Relaxed structures from a DFT study of these cases:
- tricarbonyl(trimethylenemethane)ruthenium adsorbed on a full inhibitor layer of acetic acid (bound by AcOH → C2H3O2* + ½ H2; 7.2 per nm²) on bare Pt(111)
- the reaction [C2H3O2]* + Ru(tmm)(CO)3 → [C2H3O2]Ru(tmm)(CO)2* + CO (Ru(tmm)(CO)3 = tricarbonyl(trimethylenemethane)ruthenium) at a full inhibitor layer of acetic acid (bound by AcOH → C2H3O2* + ½ H2; 7.2 per nm²) on bare Pt(111)
- the reaction Ru(tmm)(CO)3 → Ru(tmm)(CO)2* + CO* (Ru(tmm)(CO)3 = tricarbonyl(trimethylenemethane)ruthenium) at a full inhibitor layer of acetic acid (bound by AcOH → C2H3O2* + ½ H2; 7.2 per nm²) on bare Pt(111)
- the reaction Ru(tmm)(CO)3 → C7H5O3Ru* + H* (by C-H scission; Ru(tmm)(CO)3 = tricarbonyl(trimethylenemethane)ruthenium) at a full inhibitor layer of acetic acid (bound by AcOH → C2H3O2* + ½ H2; 7.2 per nm²) on bare Pt(111)
- tricarbonyl(trimethylenemethane)ruthenium adsorbed on a full inhibitor layer of acetic acid (bound by AcOH → C2H3O2* + ½ H2; 7.2 per nm²), less one molecule per cell, on bare Pt(111)
- the reaction [C2H3O2]* + Ru(tmm)(CO)3 → [C2H3O2]Ru(tmm)(CO)2* + CO (Ru(tmm)(CO)3 = tricarbonyl(trimethylenemethane)ruthenium) at a full inhibitor layer of acetic acid (bound by AcOH → C2H3O2* + ½ H2; 7.2 per nm²), less one molecule per cell, on bare Pt(111)
- the reaction Ru(tmm)(CO)3 → C7H5O3Ru* + H* (by C-H scission; Ru(tmm)(CO)3 = tricarbonyl(trimethylenemethane)ruthenium) at a full inhibitor layer of acetic acid (bound by AcOH → C2H3O2* + ½ H2; 7.2 per nm²), less one molecule per cell, on bare Pt(111)
- the reaction Ru(tmm)(CO)3 → Ru(tmm)(CO)2* + CO* (Ru(tmm)(CO)3 = tricarbonyl(trimethylenemethane)ruthenium) at a full inhibitor layer of acetic acid (bound by AcOH → C2H3O2* + ½ H2; 7.2 per nm²), less one molecule per cell, on bare Pt(111)

They can include metastable forms and reference structures, such as a clean host or a free molecule. Learned potentials proposed many of the starting structures, and made any amorphous part.

A slab (C31H42O27Pt100Ru), relaxed in r2SCAN+rVV10 with the first 50 atoms held:
201
Lattice="13.878 0 0 -6.939 12.0187 0 0 0 30" pbc="T T F"
Pt 0 1.602 6
Pt 2.776 1.602 6
Pt 5.551 1.602 6
Pt 8.327 1.602 6
Pt 11.102 1.602 6
Pt -1.388 4.006 6
Pt 1.388 4.006 6
Pt 4.163 4.006 6
Pt 6.939 4.006 6
Pt 9.715 4.006 6
Pt -2.776 6.41 6
Pt 0 6.41 6
Pt 2.776 6.41 6
Pt 5.551 6.41 6
Pt 8.327 6.41 6
Pt -4.163 8.814 6
Pt -1.388 8.814 6
Pt 1.388 8.814 6
Pt 4.163 8.814 6
Pt 6.939 8.814 6
Pt -5.551 11.217 6
Pt -2.776 11.217 6
Pt 0 11.217 6
Pt 2.776 11.217 6
Pt 5.551 11.217 6
Pt 1.388 0.801 8.266
Pt 4.163 0.801 8.266
Pt 6.939 0.801 8.266
Pt 9.715 0.801 8.266
Pt 12.49 0.801 8.266
Pt 0 3.205 8.266
Pt 2.776 3.205 8.266
Pt 5.551 3.205 8.266
Pt 8.327 3.205 8.266
Pt 11.102 3.205 8.266
Pt -1.388 5.609 8.266
Pt 1.388 5.609 8.266
Pt 4.163 5.609 8.266
Pt 6.939 5.609 8.266
Pt 9.715 5.609 8.266
Pt -2.776 8.012 8.266
Pt 0 8.012 8.266
Pt 2.776 8.012 8.266
Pt 5.551 8.012 8.266
Pt 8.327 8.012 8.266
Pt -4.163 10.416 8.266
Pt -1.388 10.416 8.266
Pt 1.388 10.416 8.266
Pt 4.163 10.416 8.266
Pt 6.939 10.416 8.266
Pt 0.01 0.034 10.516
Pt 5.559 0.003 10.531
Pt 11.129 0 10.548
Pt -1.373 2.4 10.508
Pt 1.427 2.404 10.514
Pt 4.171 2.438 10.511
Pt 6.931 2.389 10.542
Pt 9.697 2.39 10.539
Pt -0.035 4.798 10.547
Pt 2.752 4.827 10.548
Pt 5.559 4.807 10.517
Pt 8.311 4.818 10.51
Pt 11.081 4.783 10.542
Pt -1.413 7.232 10.505
Pt 1.334 7.193 10.517
Pt 6.903 7.204 10.508
Pt 9.712 7.18 10.495
Pt -2.774 9.626 10.463
Pt 2.764 9.594 10.508
Pt 5.548 9.612 10.548
Pt 8.292 9.63 10.481
Pt -4.153 12.01 10.541
Pt 1.422 11.996 10.515
Pt 4.133 7.221 10.552
Pt 0.009 9.623 10.561
Pt -4.204 8.819 12.675
Pt 0.024 1.646 12.807
Pt 2.792 1.633 12.792
Pt 5.511 1.611 12.798
Pt 8.281 1.551 12.804
Pt 11.086 1.571 12.792
Pt -1.523 3.964 12.826
Pt 1.312 4.031 12.795
Pt 6.891 4.013 12.799
Pt 9.601 3.983 12.799
Pt 4.119 4.066 12.804
Pt -2.872 6.419 12.795
Pt -0.152 6.381 12.807
Pt 2.651 6.435 12.808
Pt 5.47 6.421 12.811
Pt 8.273 6.444 12.784
Pt -1.452 8.827 12.789
Pt 1.32 8.807 12.816
Pt 4.133 8.818 12.818
Pt 6.91 8.799 12.797
Pt -5.54 11.219 12.788
Pt -2.81 11.189 12.795
Pt -0.01 11.21 12.811
Pt 2.805 11.188 12.794
Pt 5.614 11.237 12.811
O 11.133 1.707 14.848
O 1.297 3.892 14.848
O 8.222 1.325 14.884
O 3.049 1.576 14.871
O 5.313 1.594 14.884
O 0.279 1.869 14.937
O -1.721 3.727 14.948
O 7.117 4.008 14.89
O 9.381 4.03 14.877
O 4.218 4.276 14.889
O 5.341 6.249 14.898
O -0.434 6.323 14.898
O -2.701 6.412 14.869
O 2.468 6.591 14.881
O 8.28 6.685 14.88
O 1.348 8.562 14.902
O 7.109 8.621 14.893
O -1.605 8.996 14.887
O 4.146 9.066 14.902
O -2.774 10.934 14.889
O 3.016 11.031 14.872
O -5.684 11.201 14.86
O 5.928 11.303 14.898
O 0.152 11.376 14.892
C 7.688 0.326 15.436
C 4.178 1.548 15.428
C 11.589 2.717 15.446
C 0.846 2.874 15.441
C 8.252 4.052 15.436
C 4.752 5.275 15.442
C -1.576 6.354 15.433
C 1.854 7.54 15.441
C 7.741 7.678 15.437
C -2.229 9.941 15.438
C 3.635 10.089 15.436
C 7.071 11.266 15.429
C 7.769 0.299 16.937
C 4.167 1.464 16.93
C 11.449 2.654 16.944
C 0.993 2.927 16.939
C 8.262 4.122 16.938
C 4.67 5.295 16.945
C -1.595 6.329 16.937
C 1.743 7.434 16.938
C 7.894 7.772 16.933
C -2.358 9.848 16.936
C 3.75 10.205 16.932
C 7.098 11.286 16.933
H 8.8 0.479 17.241
H 10.468 2.25 17.187
H 1.966 3.35 17.182
H 3.633 5.131 17.24
H 1.364 6.442 17.185
H 8.418 8.699 17.172
H -2.92 8.944 17.181
H 4.121 11.2 17.172
H 13.396 0.07 17.295
H 4.988 0.835 17.269
H 3.215 1.066 17.273
H 7.145 1.101 17.334
H 12.206 1.972 17.334
H 4.306 2.467 17.337
H 8.12 3.115 17.335
H 0.223 3.589 17.338
H 5.277 4.482 17.345
H 9.215 4.512 17.289
H 7.443 4.746 17.287
H -0.951 5.525 17.292
H -2.612 6.194 17.302
H 5.025 6.246 17.337
H 8.451 6.923 17.319
H -1.19 7.271 17.308
H 1.082 8.204 17.33
H 4.421 9.443 17.324
H 6.695 10.343 17.301
H -2.874 10.717 17.333
H -5.762 11.417 17.295
H 0.488 11.357 17.318
H 0.885 1.94 17.382
H 11.579 3.635 17.395
H 2.735 7.541 17.377
H 6.906 7.819 17.394
H -1.364 9.753 17.377
H 2.76 10.089 17.376
O 6.269 2.618 19.487
O 0.173 10.022 19.628
O -4.211 11.611 19.614
C 5.936 1.659 20.016
C -0.483 10.832 20.101
C -3.191 11.812 20.092
Ru 5.393 0.118 21.01
C 6.782 0.421 22.742
C 4.51 1.232 22.74
H 7.17 1.429 22.82
H 4.847 2.258 22.818
C -1.995 10.879 22.809
H 3.447 1.069 22.867
H -1.318 10.044 22.94
H -3.048 10.662 22.937
H 0.562 11.641 22.871
C 5.415 0.181 23.088

A slab (C31H42O27Pt100Ru), relaxed in r2SCAN+rVV10 with the first 50 atoms held:
201
Lattice="13.878 0 0 -6.939 12.0187 0 0 0 30" pbc="T T F"
Pt 0 1.602 6
Pt 2.776 1.602 6
Pt 5.551 1.602 6
Pt 8.327 1.602 6
Pt 11.102 1.602 6
Pt -1.388 4.006 6
Pt 1.388 4.006 6
Pt 4.163 4.006 6
Pt 6.939 4.006 6
Pt 9.715 4.006 6
Pt -2.776 6.41 6
Pt 0 6.41 6
Pt 2.776 6.41 6
Pt 5.551 6.41 6
Pt 8.327 6.41 6
Pt -4.163 8.814 6
Pt -1.388 8.814 6
Pt 1.388 8.814 6
Pt 4.163 8.814 6
Pt 6.939 8.814 6
Pt -5.551 11.217 6
Pt -2.776 11.217 6
Pt 0 11.217 6
Pt 2.776 11.217 6
Pt 5.551 11.217 6
Pt 1.388 0.801 8.266
Pt 4.163 0.801 8.266
Pt 6.939 0.801 8.266
Pt 9.715 0.801 8.266
Pt 12.49 0.801 8.266
Pt 0 3.205 8.266
Pt 2.776 3.205 8.266
Pt 5.551 3.205 8.266
Pt 8.327 3.205 8.266
Pt 11.102 3.205 8.266
Pt -1.388 5.609 8.266
Pt 1.388 5.609 8.266
Pt 4.163 5.609 8.266
Pt 6.939 5.609 8.266
Pt 9.715 5.609 8.266
Pt -2.776 8.012 8.266
Pt 0 8.012 8.266
Pt 2.776 8.012 8.266
Pt 5.551 8.012 8.266
Pt 8.327 8.012 8.266
Pt -4.163 10.416 8.266
Pt -1.388 10.416 8.266
Pt 1.388 10.416 8.266
Pt 4.163 10.416 8.266
Pt 6.939 10.416 8.266
Pt 0.017 0.036 10.521
Pt 5.557 0.005 10.544
Pt 11.146 0.006 10.532
Pt -1.368 2.404 10.508
Pt 1.432 2.406 10.513
Pt 4.175 2.439 10.512
Pt 9.698 2.39 10.533
Pt -0.038 4.802 10.544
Pt 2.754 4.825 10.543
Pt 5.564 4.808 10.518
Pt 8.313 4.824 10.51
Pt 11.079 4.788 10.539
Pt -1.41 7.243 10.504
Pt 1.335 7.198 10.52
Pt 6.903 7.21 10.508
Pt 9.713 7.189 10.494
Pt -2.764 9.632 10.464
Pt 2.788 9.584 10.536
Pt 8.291 9.633 10.479
Pt -4.148 12.011 10.543
Pt 1.396 12.015 10.475
Pt 6.929 2.397 10.551
Pt 4.137 7.211 10.555
Pt 0.025 9.631 10.565
Pt 5.541 9.608 10.571
Pt -4.183 8.838 12.667
Pt 2.785 11.238 12.733
Pt 2.809 1.639 12.791
Pt 5.527 1.618 12.81
Pt 8.306 1.561 12.807
Pt 11.092 1.587 12.783
Pt 0.037 1.653 12.802
Pt -1.497 3.978 12.817
Pt 1.334 4.05 12.785
Pt 6.911 4.01 12.802
Pt 9.621 4.008 12.794
Pt 4.135 4.079 12.802
Pt -2.852 6.438 12.784
Pt -0.123 6.41 12.8
Pt 5.489 6.439 12.802
Pt 2.695 6.476 12.792
Pt 8.287 6.46 12.784
Pt -1.425 8.846 12.796
Pt 1.367 8.84 12.829
Pt 6.924 8.816 12.797
Pt -5.532 11.232 12.78
Pt -2.783 11.201 12.801
Pt 0.026 11.22 12.827
Pt 5.592 11.254 12.825
Pt 4.142 8.911 12.913
O 11.14 1.719 14.834
O 1.296 3.908 14.831
O -2.697 6.426 14.847
O 2.448 6.566 14.84
O -5.675 11.226 14.833
O 8.26 1.33 14.903
O 3.054 1.596 14.864
O 5.317 1.609 14.888
O 0.282 1.884 14.916
O -1.717 3.741 14.919
O 7.134 4.003 14.883
O 9.396 4.046 14.864
O 4.206 4.295 14.877
O 5.395 6.224 14.864
O -0.432 6.333 14.884
O 8.275 6.684 14.869
O 1.381 8.568 14.886
O 7.165 8.652 14.859
O -1.594 9.013 14.891
O -2.766 10.948 14.884
O 5.935 11.303 14.881
O 0.182 11.391 14.921
O 4.348 8.741 14.997
H 3.162 11.052 15.026
C 4.178 1.58 15.432
C 11.592 2.736 15.431
C 0.841 2.893 15.426
C 8.269 4.061 15.43
C 4.752 5.296 15.425
C -1.575 6.359 15.419
C 1.84 7.513 15.41
C 7.738 7.683 15.426
C -2.228 9.954 15.442
C 7.082 11.276 15.411
C 7.675 0.366 15.469
C 4.152 9.434 16.046
C 3.35 10.691 16.044
H 2.398 10.465 16.528
H 3.861 11.467 16.612
C 4.161 1.533 16.933
C 11.452 2.687 16.922
C 0.966 2.953 16.923
C 8.286 4.139 16.929
C 4.622 5.394 16.918
C -1.611 6.323 16.92
C 1.683 7.382 16.89
C 7.786 7.752 16.922
C -2.388 9.854 16.934
C 7.104 11.292 16.906
C 7.643 0.418 16.973
H 1.49 6.34 17.142
O 4.591 8.974 17.142
H 10.485 2.259 17.178
H 1.934 3.379 17.18
H 3.627 5.06 17.21
H 4.788 6.422 17.24
H 0.869 8.017 17.23
H 8.279 8.677 17.222
H -2.981 8.965 17.159
H 13.467 0.125 17.263
H 4.922 0.844 17.289
H 3.181 1.228 17.291
H 7.008 1.254 17.268
H 12.215 2.024 17.328
H 4.393 2.53 17.315
H 8.185 3.132 17.334
H 0.191 3.617 17.308
H 9.226 4.563 17.272
H 7.451 4.741 17.278
H -0.917 5.57 17.288
H -2.622 6.121 17.268
H 8.318 6.902 17.339
H -1.287 7.291 17.302
H 6.76 7.798 17.295
H 6.605 10.393 17.269
H -2.892 10.731 17.331
H -5.752 11.337 17.279
H 8.646 0.597 17.361
H 0.849 1.971 17.373
H 11.562 3.673 17.365
H 5.356 4.737 17.388
H 2.613 7.699 17.362
H -1.41 9.732 17.402
H 0.31 11.512 17.388
H 1.639 9.141 18.867
C 4.671 11.449 19.178
O 11.692 0.578 19.311
H 3.042 7.073 19.316
Ru 4.462 9.6 19.268
C 6.271 9.237 19.621
C 2.232 9.647 19.617
H 1.857 10.608 19.95
O 7.351 9.053 19.987
C 3.579 7.659 20.051
C 3.001 8.869 20.536
H 4.241 7.107 20.707
C 3.888 9.654 21.354
H 3.548 10.623 21.701
H 4.57 9.137 22.018
O -1.447 2.863 23.457
C -0.867 3.573 24.11

A slab (C30H42O26Pt100Ru), relaxed in r2SCAN+rVV10 with the first 50 atoms held:
199
Lattice="13.878 0 0 -6.939 12.0187 0 0 0 30" pbc="T T F"
Pt 0 1.602 6
Pt 2.776 1.602 6
Pt 5.551 1.602 6
Pt 8.327 1.602 6
Pt 11.102 1.602 6
Pt -1.388 4.006 6
Pt 1.388 4.006 6
Pt 4.163 4.006 6
Pt 6.939 4.006 6
Pt 9.715 4.006 6
Pt -2.776 6.41 6
Pt 0 6.41 6
Pt 2.776 6.41 6
Pt 5.551 6.41 6
Pt 8.327 6.41 6
Pt -4.163 8.814 6
Pt -1.388 8.814 6
Pt 1.388 8.814 6
Pt 4.163 8.814 6
Pt 6.939 8.814 6
Pt -5.551 11.217 6
Pt -2.776 11.217 6
Pt 0 11.217 6
Pt 2.776 11.217 6
Pt 5.551 11.217 6
Pt 1.388 0.801 8.266
Pt 4.163 0.801 8.266
Pt 6.939 0.801 8.266
Pt 9.715 0.801 8.266
Pt 12.49 0.801 8.266
Pt 0 3.205 8.266
Pt 2.776 3.205 8.266
Pt 5.551 3.205 8.266
Pt 8.327 3.205 8.266
Pt 11.102 3.205 8.266
Pt -1.388 5.609 8.266
Pt 1.388 5.609 8.266
Pt 4.163 5.609 8.266
Pt 6.939 5.609 8.266
Pt 9.715 5.609 8.266
Pt -2.776 8.012 8.266
Pt 0 8.012 8.266
Pt 2.776 8.012 8.266
Pt 5.551 8.012 8.266
Pt 8.327 8.012 8.266
Pt -4.163 10.416 8.266
Pt -1.388 10.416 8.266
Pt 1.388 10.416 8.266
Pt 4.163 10.416 8.266
Pt 6.939 10.416 8.266
Pt 0.016 0.037 10.52
Pt 5.557 0.006 10.544
Pt 11.145 0.007 10.532
Pt -1.367 2.405 10.509
Pt 1.433 2.407 10.513
Pt 4.175 2.44 10.512
Pt 9.698 2.391 10.533
Pt -0.036 4.803 10.544
Pt 2.755 4.826 10.543
Pt 5.564 4.809 10.518
Pt 8.314 4.824 10.51
Pt 11.081 4.788 10.539
Pt -1.409 7.243 10.504
Pt 1.337 7.199 10.52
Pt 6.905 7.21 10.508
Pt 9.714 7.188 10.494
Pt -2.764 9.632 10.464
Pt 2.789 9.584 10.536
Pt 8.291 9.634 10.478
Pt -4.148 12.012 10.542
Pt 1.396 12.015 10.475
Pt 6.928 2.398 10.551
Pt 4.139 7.212 10.556
Pt 0.025 9.631 10.565
Pt 5.542 9.61 10.57
Pt -4.184 8.838 12.667
Pt 2.785 11.237 12.733
Pt 2.808 1.641 12.791
Pt 5.526 1.619 12.809
Pt 8.305 1.56 12.807
Pt 11.091 1.585 12.784
Pt 0.036 1.654 12.803
Pt -1.502 3.976 12.818
Pt 1.332 4.05 12.785
Pt 6.91 4.01 12.803
Pt 9.618 4.006 12.795
Pt 4.134 4.081 12.802
Pt -2.854 6.438 12.785
Pt -0.126 6.409 12.801
Pt 5.487 6.439 12.803
Pt 2.692 6.476 12.792
Pt 8.286 6.46 12.784
Pt -1.426 8.847 12.796
Pt 1.366 8.84 12.829
Pt 6.923 8.816 12.796
Pt -5.532 11.233 12.78
Pt -2.783 11.202 12.8
Pt 0.025 11.22 12.827
Pt 5.592 11.253 12.825
Pt 4.14 8.909 12.912
O 11.138 1.718 14.836
O 1.295 3.909 14.831
O -2.699 6.425 14.847
O 2.446 6.566 14.84
O -5.675 11.225 14.832
O 8.258 1.33 14.902
O 3.053 1.597 14.863
O 5.315 1.609 14.887
O 0.281 1.884 14.917
O -1.719 3.74 14.92
O 7.133 4.004 14.885
O 9.395 4.047 14.864
O 4.205 4.295 14.878
O 5.394 6.224 14.864
O -0.434 6.333 14.884
O 8.275 6.685 14.869
O 1.379 8.568 14.886
O 7.163 8.653 14.857
O -1.595 9.013 14.891
O -2.766 10.949 14.883
O 5.934 11.302 14.881
O 0.181 11.391 14.922
O 4.346 8.74 14.997
H 3.161 11.053 15.027
C 4.177 1.581 15.432
C 11.59 2.735 15.432
C 0.84 2.893 15.427
C 8.268 4.062 15.43
C 4.751 5.296 15.425
C -1.577 6.36 15.419
C 1.838 7.514 15.41
C 7.736 7.684 15.425
C -2.228 9.955 15.441
C 7.082 11.277 15.411
C 7.673 0.366 15.469
C 4.152 9.435 16.046
C 3.35 10.69 16.046
H 2.398 10.463 16.529
H 3.859 11.467 16.614
C 4.159 1.537 16.933
C 11.452 2.686 16.923
C 0.967 2.955 16.923
C 8.287 4.143 16.929
C 4.622 5.396 16.918
C -1.613 6.325 16.921
C 1.682 7.383 16.89
C 7.784 7.754 16.921
C -2.386 9.857 16.934
C 7.105 11.295 16.905
C 7.642 0.42 16.973
H 1.492 6.342 17.143
O 4.595 8.977 17.141
H 10.485 2.259 17.18
H 1.935 3.38 17.179
H 3.628 5.059 17.211
H 4.785 6.424 17.24
H 0.867 8.017 17.23
H 8.278 8.68 17.221
H -2.986 8.973 17.16
H 13.469 0.13 17.26
H 4.925 0.854 17.291
H 3.181 1.225 17.29
H 7.009 1.257 17.268
H 12.215 2.022 17.329
H 4.383 2.536 17.312
H 8.188 3.136 17.336
H 0.192 3.62 17.308
H 9.227 4.568 17.271
H 7.451 4.744 17.279
H -0.917 5.574 17.289
H -2.623 6.12 17.268
H 8.315 6.904 17.34
H -1.292 7.294 17.301
H 6.758 7.801 17.293
H 6.605 10.398 17.271
H -2.881 10.738 17.332
H -5.751 11.341 17.278
H 8.646 0.597 17.36
H 0.849 1.973 17.374
H 11.563 3.672 17.366
H 5.357 4.74 17.388
H 2.613 7.704 17.361
H -1.408 9.726 17.4
H 0.307 11.514 17.389
H 1.644 9.152 18.864
C 4.683 11.45 19.184
O 11.708 0.578 19.325
H 3.042 7.076 19.309
Ru 4.468 9.601 19.268
C 6.276 9.231 19.621
C 2.237 9.654 19.616
C 3.58 7.661 20.045
O 7.354 9.04 19.989
H 1.866 10.615 19.951
C 3.004 8.871 20.533
H 4.241 7.105 20.7
C 3.893 9.651 21.353
H 3.557 10.62 21.703
H 4.574 9.131 22.016

A slab (C29H39O25Pt100Ru), relaxed in r2SCAN+rVV10 with the first 50 atoms held:
194
Lattice="13.878 0 0 -6.939 12.0187 0 0 0 30" pbc="T T F"
Pt 0 1.602 6
Pt 2.776 1.602 6
Pt 5.551 1.602 6
Pt 8.327 1.602 6
Pt 11.102 1.602 6
Pt -1.388 4.006 6
Pt 1.388 4.006 6
Pt 4.163 4.006 6
Pt 6.939 4.006 6
Pt 9.715 4.006 6
Pt -2.776 6.41 6
Pt 0 6.41 6
Pt 2.776 6.41 6
Pt 5.551 6.41 6
Pt 8.327 6.41 6
Pt -4.163 8.814 6
Pt -1.388 8.814 6
Pt 1.388 8.814 6
Pt 4.163 8.814 6
Pt 6.939 8.814 6
Pt -5.551 11.217 6
Pt -2.776 11.217 6
Pt 0 11.217 6
Pt 2.776 11.217 6
Pt 5.551 11.217 6
Pt 1.388 0.801 8.266
Pt 4.163 0.801 8.266
Pt 6.939 0.801 8.266
Pt 9.715 0.801 8.266
Pt 12.49 0.801 8.266
Pt 0 3.205 8.266
Pt 2.776 3.205 8.266
Pt 5.551 3.205 8.266
Pt 8.327 3.205 8.266
Pt 11.102 3.205 8.266
Pt -1.388 5.609 8.266
Pt 1.388 5.609 8.266
Pt 4.163 5.609 8.266
Pt 6.939 5.609 8.266
Pt 9.715 5.609 8.266
Pt -2.776 8.012 8.266
Pt 0 8.012 8.266
Pt 2.776 8.012 8.266
Pt 5.551 8.012 8.266
Pt 8.327 8.012 8.266
Pt -4.163 10.416 8.266
Pt -1.388 10.416 8.266
Pt 1.388 10.416 8.266
Pt 4.163 10.416 8.266
Pt 6.939 10.416 8.266
Pt 5.553 0.006 10.54
Pt 1.424 2.403 10.488
Pt 4.161 2.441 10.523
Pt 9.679 2.38 10.549
Pt 12.471 2.404 10.468
Pt -0.058 4.807 10.515
Pt 2.767 4.838 10.528
Pt 5.561 4.803 10.528
Pt 8.307 4.811 10.52
Pt -1.42 7.236 10.517
Pt 1.331 7.19 10.517
Pt 6.901 7.199 10.512
Pt 9.712 7.178 10.506
Pt -2.773 9.629 10.471
Pt 2.754 9.593 10.511
Pt 8.295 9.616 10.484
Pt -4.152 12.012 10.543
Pt 1.41 11.991 10.519
Pt 4.179 12.012 10.545
Pt 6.94 12.013 10.47
Pt 6.916 2.384 10.555
Pt 11.066 4.779 10.565
Pt 4.128 7.225 10.561
Pt 0.003 9.62 10.568
Pt 5.539 9.604 10.557
Pt -0.004 1.623 12.692
Pt -4.211 8.819 12.683
Pt 5.463 1.615 12.821
Pt 8.271 1.555 12.811
Pt 11.083 1.569 12.798
Pt 2.715 1.659 12.809
Pt -1.454 3.925 12.824
Pt 1.298 3.994 12.758
Pt 6.888 4.004 12.813
Pt 9.637 3.989 12.809
Pt 4.08 4.059 12.817
Pt -0.141 6.349 12.815
Pt -2.864 6.403 12.811
Pt 2.623 6.402 12.817
Pt 5.46 6.408 12.809
Pt 8.274 6.44 12.794
Pt -1.468 8.81 12.8
Pt 1.3 8.797 12.821
Pt 4.117 8.807 12.825
Pt 6.899 8.8 12.8
Pt -5.563 11.23 12.77
Pt -2.839 11.198 12.805
Pt -0.039 11.212 12.819
Pt 2.778 11.186 12.794
Pt 5.595 11.239 12.812
O -5.683 11.273 14.838
O 8.185 1.327 14.885
O 2.922 1.624 14.882
O 5.194 1.599 14.902
O 11.178 1.692 14.866
O -1.496 3.612 14.942
O 7.145 3.993 14.905
O 9.413 3.991 14.878
O 4.18 4.296 14.909
O -2.686 6.35 14.882
O -0.418 6.289 14.911
O 5.328 6.253 14.886
O 2.439 6.574 14.902
O 8.236 6.691 14.895
O 1.342 8.559 14.904
O 7.085 8.642 14.886
O -1.625 8.987 14.893
O 4.136 9.081 14.904
O -2.793 10.927 14.897
O 2.996 11.04 14.871
O 0.11 11.383 14.902
O 5.934 11.389 14.927
C 7.637 0.339 15.445
C 4.051 1.589 15.44
C 8.284 3.991 15.442
C 4.725 5.297 15.447
C -1.56 6.292 15.444
C 7.664 7.671 15.443
C -2.237 9.939 15.446
C 3.626 10.106 15.435
C 7.088 11.394 15.431
C 11.763 2.64 15.454
C 1.841 7.539 15.452
O 1.276 3.727 16.559
C 7.701 0.342 16.947
C 4.027 1.56 16.943
C 8.337 3.976 16.945
C 4.649 5.354 16.947
C -1.577 6.222 16.947
C 7.706 7.697 16.948
C -2.336 9.858 16.947
C 3.757 10.233 16.928
C -6.672 11.635 16.912
H 0.525 0.672 17.043
C 11.717 2.595 16.959
C 1.738 7.459 16.951
H 1.372 6.471 17.222
H -2.913 8.968 17.209
H 4.064 11.252 17.159
H 8.742 0.457 17.251
H 4.891 1.022 17.328
H 3.102 1.103 17.291
H 7.141 1.2 17.321
H 11.158 1.725 17.295
H 4.069 2.591 17.297
H 8.824 3.055 17.264
H 11.24 3.507 17.319
H 8.941 4.819 17.283
H 3.622 5.166 17.258
H -0.942 5.394 17.263
H -2.594 6.084 17.312
H 4.98 6.324 17.312
H 7.4 6.727 17.337
H -1.165 7.148 17.348
H 8.735 7.877 17.268
H 1.071 8.231 17.33
H 7.061 8.483 17.336
H 4.481 9.517 17.312
H -5.856 11.043 17.323
H -1.148 2.563 17.362
H 7.341 4.03 17.376
H 5.281 4.571 17.366
H 2.731 7.583 17.385
H -1.336 9.742 17.366
H 2.783 10.058 17.388
H -2.82 10.741 17.355
H 0.351 11.441 17.356
H 6.275 11.429 17.433
C 1.322 3.65 17.696
H -1.341 4.331 19.278
H 0.292 6.165 19.309
Ru 1.391 3.538 19.625
C 1.394 1.635 19.748
C 3.279 3.738 19.797
O 1.385 0.497 19.876
O 4.405 3.868 19.958
C -0.787 3.856 20.077
C 0.815 5.657 20.109
H -1.265 3.004 20.547
H 1.597 6.221 20.602
C 0.121 4.647 20.846
C 0.921 3.919 21.78
H 0.484 3.068 22.288
H 1.706 4.44 22.314
